Calculated properties

We ran HSE06 on r²SCAN geometries on an O atom (bonded to 4 In; to 3 In and 1 Ga without the defect; 3.07 Å from the defect) at an O vacancy with one H 2.3 Å away (charge -1; as H on metal; the missing O was bonded to 4 In; the metals nearest to the vacant site are Ga at 1.6 Å, In at 2.2 Å, In at 2.3 Å, In at 2.6 Å and In at 3.7 Å) in amorphous In-Ga oxide (In:Ga = 3:1) (remark: such values missed their lab check; a learned potential made the glass; it may ionize in a larger cell; metals trap two of the electrons, and in HSE06 such forms are almost never as stable as charge +1; the sign means little, as η is near 1) and found that its ¹⁷O QCC (C_Q) is -3.11 MHz.
When an O atom (bonded to 2 In and 2 Ga; 2.75 Å from the defect) at an O vacancy holding two H (charge +2; as one H on metal and a hydroxyl; the missing O was bonded to 2 In and 1 Ga; nearest metals Ga at 1.8 Å, In at 2.3 Å, In at 2.9 Å, In at 3.7 Å and Ga at 3.7 Å) in amorphous In-Ga mixed oxide with a molar In-to-Ga ratio of 1:1 is calculated with DFT (r2SCAN) (remark: such values missed their lab check; a learned potential made the glass), the ¹⁷O QCC (C_Q) is -3.06 MHz and the electric field gradient asymmetry parameter is 0.75.
When an O atom (bonded to 3 Ga; 3.66 Å from the defect) at an O vacancy (charge +2; the missing O was bonded to 3 Ga; nearest metals Ga at 2.2 Å, Ga at 2.3 Å, Ga at 2.4 Å, Ga at 2.9 Å and Ga at 3.3 Å) in amorphous Ga-Zn oxide (Ga:Zn = 5:1) is calculated with HSE06 on r²SCAN geometries (remark: such values missed their lab check; a learned potential made the glass), the ¹⁷O QCC (C_Q) is 6.18 MHz.
When an O atom (bonded to 1 In, 2 Ga and 1 Zn; 2.79 Å from the defect) at an O vacancy holding one H (charge +1; as H on metal; the missing O was bonded to 1 In and 2 Ga; nearest metals Ga at 1.8 Å, In at 2.3 Å, Zn at 2.8 Å, Zn at 2.8 Å and Zn at 3.1 Å) in amorphous In-Ga-Zn oxide (In:Ga:Zn = 1:2:1) is calculated with LAK on r²SCAN geometries (remark: such values missed their lab check; a learned potential made the glass), the ¹⁷O QCC (C_Q) is 2.08 MHz.
When an O atom (bonded to 2 Ga and 2 Zn; to 2 Ga and 1 Zn without the defect; 3.11 Å from the defect) at interstitial H (charge +1; as a hydroxyl; nearest metals Zn at 2.5 Å, Zn at 2.5 Å, Ga at 2.7 Å, Zn at 2.9 Å and Zn at 3.3 Å) in amorphous Ga-Zn mixed oxide with a molar Ga-to-Zn ratio of 1:5 is calculated with HSE06 on r²SCAN geometries (remark: such values missed their lab check; a learned potential made the glass), the ¹⁷O QCC (C_Q) is -3.81 MHz.
When an O atom (bonded to 1 In and 2 Ga; 2.85 Å from the defect) at interstitial H (charge -1; as a hydroxyl; nearest metals Ga at 2.4 Å, Zn at 2.5 Å, Ga at 2.8 Å, In at 2.8 Å and Zn at 3.0 Å) in amorphous In-Ga-Zn oxide (In:Ga:Zn = 1:4:1) is calculated with DFT (r2SCAN) (remark: such values missed their lab check; a learned potential made the glass; metals trap two of the electrons, and in HSE06 such forms are almost never as stable as charge +1), the ¹⁷O QCC (C_Q) is 5.68 MHz and the electric field gradient asymmetry parameter is 0.40.
We ran HSE06 on r²SCAN geometries on an O atom (bonded to 2 In, 1 Ga and 1 Zn; to 1 In, 1 Ga and 1 Zn without the defect; 3.36 Å from the defect) at an O vacancy (charge +2; the missing O was bonded to 2 Ga and 2 Zn; nearest metals Ga at 1.9 Å, Zn at 2.4 Å, Ga at 2.4 Å, Zn at 2.5 Å and Zn at 3.6 Å) in amorphous multicomponent oxide with In, Ga and Zn cations in a mole ratio of 2:1:3 (remark: such values missed their lab check; a learned potential made the glass; includes a lasting rearrangement of the glass; the sign means little, as η is near 1) and found that its ¹⁷O QCC (C_Q) is -3.02 MHz.
When an O atom (bonded to 4 In and 1 Zn; to 3 In and 1 Zn without the defect; 3.74 Å from the defect) at an O vacancy (charge +2; the missing O was bonded to 3 In; nearest metals In at 2.4 Å, In at 2.5 Å, Zn at 2.8 Å, In at 3.2 Å and In at 3.4 Å) in amorphous In-Zn mixed oxide with a molar In-to-Zn ratio of 2:1 is calculated with DFT (r2SCAN) (remark: such values missed their lab check; a learned potential made the glass; the sign means little, as η is near 1), the ¹⁷O QCC (C_Q) is -1.49 MHz and the electric field gradient asymmetry parameter is 0.94.
We ran LAK on r²SCAN geometries on an O atom (bonded to 1 In and 2 Ga; 3.05 Å from the defect) at interstitial H (charge -1; as H on metal; nearest metals Ga at 1.5 Å, Ga at 3.0 Å, Ga at 3.0 Å, Ga at 3.2 Å and Ga at 3.3 Å) in amorphous In-Ga oxide (In:Ga = 1:5) (remark: such values missed their lab check; a learned potential made the glass; usually not the lowest form at this charge) and found that its ¹⁷O QCC (C_Q) is 5.46 MHz.
When an O atom (bonded to 4 In; 2.75 Å from the defect) at interstitial H (charge -1; as H on metal; nearest metals In at 1.9 Å, In at 2.1 Å, In at 2.9 Å, In at 3.3 Å and In at 3.4 Å) in In2O3 (amorphous) is calculated with HSE06 on r²SCAN geometries (remark: such values missed their lab check; a learned potential made the glass; usually not the lowest form at this charge), the ¹⁷O QCC (C_Q) is 2.04 MHz.
We ran HSE06 on r²SCAN geometries on an O atom (bonded to 1 In, 1 Ga and 2 Zn; 2.81 Å from the defect) at an O vacancy holding one H (charge -1; as H on metal; the missing O was bonded to 2 In and 1 Zn; nearest metals In at 1.8 Å, In at 1.9 Å, Zn at 2.2 Å, Ga at 3.3 Å and Zn at 3.5 Å) in amorphous InGaZnO4 (cooled at 3 K/ps) (remark: such values missed their lab check; a learned potential made the glass; it may ionize in a larger cell; metals trap two of the electrons, and in HSE06 such forms are almost never as stable as charge +1) and found that its ¹⁷O QCC (C_Q) is 2.78 MHz.
When an O atom (bonded to 4 In at 2.07 to 2.36 Å) in amorphous In-Zn mixed oxide with a molar In-to-Zn ratio of 5:1 (defect-free, melt-quenched sample 4) is calculated with HSE06 on r²SCAN geometries (remark: such values missed their lab check; a learned potential made the glass), the ¹⁷O QCC (C_Q) is 2.09 MHz.
When an O atom (bonded to 3 Ga; 2.90 Å from the defect) at an O vacancy (charge +2; the missing O was bonded to 1 Ga and 2 Zn; nearest metals Zn at 2.5 Å, Zn at 2.5 Å, Ga at 2.8 Å, Ga at 3.1 Å and Ga at 3.4 Å) in amorphous Ga-Zn mixed oxide with a molar Ga-to-Zn ratio of 1:1 is calculated with DFT (r2SCAN) (remark: such values missed their lab check; a learned potential made the glass; includes a lasting rearrangement of the glass), the ¹⁷O QCC (C_Q) is 5.13 MHz and the electric field gradient asymmetry parameter is 0.32.
We ran HSE06 on r²SCAN geometries on an O atom (bonded to 2 In and 1 Zn; 2.94 Å from the defect) at an O vacancy (charge 0; the missing O was bonded to 2 In and 1 Ga; nearest metals In at 1.6 Å, Ga at 1.7 Å, In at 2.4 Å, Zn at 3.3 Å and In at 3.6 Å) in amorphous In-Ga-Zn oxide (In:Ga:Zn = 5:1:6) (remark: such values missed their lab check; a learned potential made the glass; it may ionize in a larger cell) and found that its ¹⁷O QCC (C_Q) is 4.37 MHz.
We ran LAK on r²SCAN geometries on an O atom (bonded to 2 Ga and 1 Zn; 3.36 Å from the defect) at interstitial H (charge -1; as H on metal; nearest metals Ga at 1.7 Å, Ga at 1.8 Å, Zn at 2.7 Å, Zn at 3.0 Å and Ga at 3.1 Å) in amorphous Ga-Zn oxide (Ga:Zn = 2:1) (remark: such values missed their lab check; a learned potential made the glass; usually not the lowest form at this charge) and found that its ¹⁷O QCC (C_Q) is 5.46 MHz.
When an O atom (bonded to 1 In and 2 Ga; 2.72 Å from the defect) at interstitial H (charge -1; as H on metal; nearest metals Ga at 1.6 Å, In at 1.9 Å, Ga at 2.9 Å, In at 3.3 Å and Ga at 3.4 Å) in amorphous multicomponent oxide with In, Ga and Zn cations in a mole ratio of 2:3:1 is calculated with HSE06 on r²SCAN geometries (remark: such values missed their lab check; a learned potential made the glass; usually not the lowest form at this charge; includes a lasting rearrangement of the glass), the ¹⁷O QCC (C_Q) is -3.31 MHz.
We ran LAK on r²SCAN geometries on an O atom (bonded to 2 In and 1 Ga; 2.71 Å from the defect) at an O vacancy holding one H (charge -1; as H on metal; the missing O was bonded to 3 In and 1 Zn; nearest metals In at 2.0 Å, Zn at 2.2 Å, In at 2.3 Å, In at 2.3 Å and Ga at 3.0 Å) in amorphous In-Ga-Zn oxide (In:Ga:Zn = 3:1:1) (remark: such values missed their lab check; a learned potential made the glass; it may ionize in a larger cell; metals trap two of the electrons, and in HSE06 such forms are almost never as stable as charge +1; includes a lasting rearrangement of the glass) and found that its ¹⁷O QCC (C_Q) is 4.25 MHz.
We ran HSE06 on r²SCAN geometries on an O atom (bonded to 3 In and 1 Ga; 3.40 Å from the defect) at an O vacancy (charge 0; the missing O was bonded to 2 In and 1 Ga; nearest metals In at 1.8 Å, Ga at 1.8 Å, In at 2.5 Å, Ga at 3.6 Å and Ga at 3.6 Å) in amorphous In-Ga mixed oxide with a molar In-to-Ga ratio of 1:2 (remark: such values missed their lab check; a learned potential made the glass) and found that its ¹⁷O QCC (C_Q) is 1.78 MHz.
We ran LAK on r²SCAN geometries on an O atom (of a hydroxyl; neighbours In at 2.23 Å (which has 6 O), In at 2.26 Å (5 O); H at 0.971 Å; 0.97 Å from the defect) at interstitial H (charge +1; as a hydroxyl; nearest metals In at 2.6 Å, In at 2.6 Å, In at 2.8 Å, Ga at 2.8 Å and Ga at 3.0 Å) in amorphous In-Ga mixed oxide with a molar In-to-Ga ratio of 2:1 (remark: such values missed their lab check; a learned potential made the glass; the sign means little, as η is near 1) and found that its ¹⁷O QCC (C_Q) is 6.72 MHz and its electric field gradient asymmetry parameter is 0.90.
When an O atom (bonded to 3 In; 2.89 Å from the defect) at interstitial H (charge +1; as a hydroxyl; nearest metals In at 2.4 Å, In at 2.6 Å, In at 2.7 Å, In at 2.8 Å and In at 3.1 Å) in amorphous multicomponent oxide with In, Ga and Zn cations in a mole ratio of 10:1:1 is calculated with DFT (r2SCAN) (remark: such values missed their lab check; a learned potential made the glass; the sign means little, as η is near 1), the ¹⁷O QCC (C_Q) is 4.47 MHz and the electric field gradient asymmetry parameter is 0.95.
When an O atom (bonded to 2 In and 2 Ga; 3.54 Å from the defect) at an O vacancy holding two H (charge 0; as two H on metals; the missing O was bonded to 1 In and 2 Ga; nearest metals Ga at 2.1 Å, In at 2.1 Å, Ga at 2.4 Å, Ga at 3.2 Å and In at 3.7 Å) in amorphous multicomponent oxide with In, Ga and Zn cations in a mole ratio of 3:2:1 is calculated with DFT (r2SCAN) (remark: such values missed their lab check; a learned potential made the glass), the ¹⁷O QCC (C_Q) is 3.26 MHz and the electric field gradient asymmetry parameter is 0.31.
When an O atom (bonded to 1 In and 2 Zn; to 2 In and 2 Zn without the defect; 2.23 Å from the defect) at an O vacancy (charge 0; the missing O was bonded to 2 In and 2 Zn; nearest metals Zn at 2.1 Å, Zn at 2.2 Å, In at 2.3 Å, In at 2.6 Å and Zn at 3.3 Å) in amorphous In-Zn mixed oxide with a molar In-to-Zn ratio of 1:2 is calculated with DFT (r2SCAN) (remark: such values missed their lab check; a learned potential made the glass), the ¹⁷O QCC (C_Q) is -4.29 MHz and the electric field gradient asymmetry parameter is 0.66.
We ran LAK on r²SCAN geometries on an O atom (bonded to 3 Ga; 2.86 Å from the defect) at an O vacancy with one H 3.0 Å away (charge -1; as H on metal; the missing O was bonded to 3 Ga; the metals nearest to the vacant site are Ga at 1.5 Å, Ga at 1.8 Å, Ga at 2.3 Å, Ga at 3.2 Å and Ga at 3.5 Å) in amorphous Ga2O3 (remark: such values missed their lab check; a learned potential made the glass; metals trap two of the electrons) and found that its ¹⁷O QCC (C_Q) is 4.77 MHz.
When an O atom (bonded to 1 In, 1 Ga and 2 Zn; 3.41 Å from the defect) at an O vacancy (charge +2; the missing O was bonded to 2 In and 2 Zn; nearest metals Zn at 1.8 Å, Zn at 2.0 Å, In at 2.4 Å, In at 2.4 Å and Ga at 3.1 Å) in amorphous In-Ga-Zn oxide (In:Ga:Zn = 5:1:3) is calculated with DFT (r2SCAN) (remark: such values missed their lab check; a learned potential made the glass; includes a lasting rearrangement of the glass), the ¹⁷O QCC (C_Q) is 1.66 MHz and the electric field gradient asymmetry parameter is 0.65.
When an O atom (bonded to 2 In and 1 Ga; 2.78 Å from the defect) at an O vacancy with one H 2.3 Å away (charge -1; as H on metal; the missing O was bonded to 1 In, 1 Ga and 1 Zn; the metals nearest to the vacant site are Ga at 1.6 Å, In at 1.8 Å, Zn at 2.6 Å, Zn at 2.9 Å and Ga at 3.4 Å) in amorphous In-Ga-Zn oxide (In:Ga:Zn = 2:1:1) is calculated with HSE06 on r²SCAN geometries (remark: such values missed their lab check; a learned potential made the glass; metals trap two of the electrons, and in HSE06 such forms are almost never as stable as charge +1), the ¹⁷O QCC (C_Q) is 4.43 MHz.
When an O atom (bonded to 1 Ga and 2 Zn; 1.71 Å from the defect) at an O vacancy holding two H (charge +2; as one H on metal and a hydroxyl; the missing O was bonded to 2 In and 2 Zn; nearest metals In at 1.9 Å, Zn at 2.1 Å, Zn at 2.2 Å, Ga at 3.1 Å and In at 3.2 Å) in amorphous In-Ga-Zn oxide (In:Ga:Zn = 1:1:4) is calculated with DFT (r2SCAN) (remark: such values missed their lab check; a learned potential made the glass), the ¹⁷O QCC (C_Q) is 4.77 MHz and the electric field gradient asymmetry parameter is 0.41.
When an O atom (bonded to 1 Ga and 3 Zn at 1.93 to 2.07 Å) in amorphous In-Ga-Zn oxide (In:Ga:Zn = 1:3:6) (defect-free, quenched sample 7) is calculated with HSE06 on r²SCAN geometries (remark: such values missed their lab check; a learned potential made the glass), the ¹⁷O QCC (C_Q) is 1.26 MHz.
When an O atom (bonded to 3 In and 2 Zn; 3.99 Å from the defect) at interstitial H (charge +1; as a hydroxyl; nearest metals Zn at 2.5 Å, In at 2.6 Å, In at 2.6 Å, In at 2.7 Å and In at 3.1 Å) in amorphous In-Zn mixed oxide with a molar In-to-Zn ratio of 1:1 is calculated with LAK on r²SCAN geometries (remark: such values missed their lab check; a learned potential made the glass; includes a lasting rearrangement of the glass), the ¹⁷O QCC (C_Q) is 0.90 MHz.
When an O atom (bonded to 3 In and 1 Ga; 3.33 Å from the defect) at an O vacancy with one H 2.1 Å away (charge -1; as H on metal; the missing O was bonded to 3 In and 1 Zn; the metals nearest to the vacant site are Zn at 1.7 Å, In at 1.7 Å, In at 2.1 Å, In at 2.6 Å and Zn at 3.6 Å) in amorphous multicomponent oxide with In, Ga and Zn cations in a mole ratio of 2:1:2 is calculated with DFT (r2SCAN) (remark: such values missed their lab check; a learned potential made the glass; it may ionize in a larger cell; metals trap two of the electrons, and in HSE06 such forms are almost never as stable as charge +1), the ¹⁷O QCC (C_Q) is -4.62 MHz and the electric field gradient asymmetry parameter is 0.60.